Calculated properties

Q: What does PET-OMat-S (machine-learned potential) give for a Ni_Si center (site 8 of 8) in monoclinic Ti₃W₂Hf₃Si₈ (#6) (1/16 substitution)?
A: The substitutional energy is 0.30 eV.

Q: What does HSE06 hybrid DFT give for a (101̄0)-oriented surface of hexagonal PdHfAs (#189) (23.0 Å thin film) (remark: doubtful: it includes the strain energy of another functional's geometry)?
A: The surface formation energy is 1.61 J m-2.